Calculated properties

AgBe2InTe4 (I-4), H interstitial defect / the study of a defect (r2SCAN+rVV10, against HSE06's band edges) / E_f(defect) at EF = (EV + EC)/2 for the most favorable chemical potentials: 1.96 eV
LiBe2InTe4 (I-42m), H interstitial defect / the study of a defect (r2SCAN+rVV10, against HSE06's band edges) / E_f(defect) at EF = (EV + EC)/2 for the most favorable chemical potentials: 1.80 eV
Na2TaNbO4 (Pmma), H interstitial defect / the study of a defect (r2SCAN+rVV10, against HSE06's band edges) / E_f(defect) at EF = (EV + EC)/2 for the most favorable chemical potentials: 2.78 eV / ΔE_form(H_i, q = +1) at the VBM: 1.62 eV
MgIn4SnTe4I3Br (P3m1), H interstitial defect / the study of a defect (r2SCAN+rVV10, against HSE06's band edges) / E_f(defect) at EF = (EV + EC)/2 for the most favorable chemical potentials: 1.31 eV
RbGaS2 (C2/c), P at the S position / the study of a defect (r2SCAN, against HSE06's band edges) / E_f(defect) at EF = (EV + EC)/2 for the most favorable chemical potentials: 1.23 eV / photon energy at the acceptor emission maximum: 1.36 eV
strontium indium sulfide (SrIn2S4) (I422), Cd at the In position / the study of a defect (r2SCAN+rVV10, against HSE06's band edges, with one trapped carrier's self-interaction removed) / E_f(defect) at EF = (EV + EC)/2 for the most favorable chemical potentials: 0.73 eV
stannous oxide (SnO) (Pca2_1), H interstitial defect / the study of a defect (r2SCAN+rVV10, against HSE06's band edges) / E_f(defect) at EF = (EV + EC)/2 for the most favorable chemical potentials: 1.38 eV
ordered Mg0.75Cd0.25S (P-43m), Tl at the Cd position / the study of a defect (r2SCAN, against HSE06's band edges) / E_f(defect) at EF = (EV + EC)/2 for the most favorable chemical potentials: 0.41 eV
Mg3OsI8 (P63mc), Li on Mg's site / the study of a defect (r2SCAN+rVV10, against HSE06's band edges) / E_f(defect) at EF = (EV + EC)/2 for the most favorable chemical potentials: -1.04 eV
Cu2AlBTe4 (I-4), H interstitial defect / the study of a defect (r2SCAN, against HSE06's band edges) / E_f(defect) at EF = (EV + EC)/2 for the most favorable chemical potentials: 0.85 eV
K2Au2TiTe4 (P4_2/mcm), H interstitial defect / the study of a defect (r2SCAN+rVV10, against HSE06's band edges) / E_f(defect) at EF = (EV + EC)/2 for the most favorable chemical potentials: 1.69 eV
MgZn3AlAsS4 (P1), P on S's site / the study of a defect (r2SCAN, against HSE06's band edges, with one trapped carrier's self-interaction removed) / E_f(defect) at EF = (EV + EC)/2 for the most favorable chemical potentials: 0.61 eV